MgRh2Zn8 [C2/m] by r²SCAN → formation energy -0.25 eV per atom
Ca3Rh2As4 [C2/m] by r²SCAN → formation energy -0.97 eV per atom
Ba3YHf2O9 [P-3m1, No. 164] by r²SCAN → formation energy -3.42 eV per atom
LaYZn2Ga2 [P3m1, No. 156] by r²SCAN → formation energy -0.66 eV per atom
YScNi2Si4 [Amm2, No. 38] by r²SCAN → formation energy -0.81 eV per atom
As5Te7I [Cm, No. 8] by r2SCAN+rVV10 → formation energy -0.01 eV per atom
SrPd6In6 [Immm, No. 71] by r²SCAN → formation energy -0.58 eV per atom
Mg2NiIrGe2 [Ibam, No. 72] by r²SCAN → formation energy -0.40 eV per atom
CaIrZnGa [C2/m, No. 12] by r²SCAN → formation energy -0.54 eV per atom
Mg2TiTaN4 [P2/m, No. 10] by r²SCAN → formation energy -1.44 eV per atom
Fr3RbS2 [P-4m2, No. 115] by r2SCAN+rVV10 → formation energy -1.17 eV per atom
Ca2RhCu3Ge4 [P-4m2] by r²SCAN → formation energy -0.46 eV per atom
C26H10N4S4 [P-1, No. 2] by r2SCAN+rVV10 → formation energy 0.20 eV per atom
Ba4Sn9Bi3 [P63/mmc] by r²SCAN → formation energy -0.51 eV per atom
Sc5Rh4Pt [P4/mmm] by r²SCAN → formation energy -1.11 eV per atom
TaNbS [P4/nmm, No. 129] by r²SCAN → formation energy -0.77 eV per atom
Rb2DyAcSe4 [P2/m] by r2SCAN+rVV10 → formation energy -2.04 eV per atom
Ti4Ga3 [P6/mmm, No. 191] by r²SCAN → formation energy -0.48 eV per atom
Sc3CrAl3Si2 [P-62m, No. 189] by r²SCAN → formation energy -0.59 eV per atom
Cs2NaAgF6 [Fm-3m, No. 225] by r²SCAN → formation energy -2.37 eV per atom
PdSn3 [Cmcm, No. 63] by r²SCAN → formation energy -0.10 eV per atom
CaIrZn2 [Cmcm, No. 63] by r²SCAN → formation energy -0.39 eV per atom
C18H48Ge5 [R3, No. 146] by r2SCAN+rVV10 → formation energy -0.15 eV per atom
Dy4GaSbS9 [Aea2] by r²SCAN → formation energy -1.81 eV per atom
Na2CaGdF8 [I-4m2, No. 119] by r²SCAN → formation energy -3.48 eV per atom
Na4HoSc3Se8 [R-3m, No. 166] by r²SCAN → formation energy -1.88 eV per atom
Zr4C2AsS [P-6m2, No. 187] by r²SCAN → formation energy -1.34 eV per atom
C4H10BaN8O6 [P-1] by r2SCAN+rVV10 → formation energy -0.62 eV per atom
K2PbSeS [P21/m] by r2SCAN+rVV10 → formation energy -1.04 eV per atom
Y3RhAl3Ge2 [P-62m, No. 189] by r²SCAN → formation energy -0.96 eV per atom
Sr2(C2HO4)2(C2O4)·2H2O [P21/c] by r2SCAN+rVV10 → formation energy -1.56 eV per atom
YInBi [I4/mmm, No. 139] by r2SCAN+rVV10 → formation energy -0.64 eV per atom